| crystal | space group | theory | ΔE<sub>f</sub> [eV per atom] |
|---|---|---|---|
| vacancy-ordered double perovskite Cs2TeCl6 | Fm-3m | r²SCAN+rVV10 | -1.6 |
| BaTl<sub>2</sub>S<sub>2</sub> | P-3m1 | r2SCAN | -1.2 |